Calculated properties

| Formula | Space group | Theory | Intrinsic carrier concentration ni at T = 900 K [cm⁻³] |
|---|---|---|---|
| InTiF5 | Immm | r2SCAN+U + spin-orbit coupling | 2.1e+16 |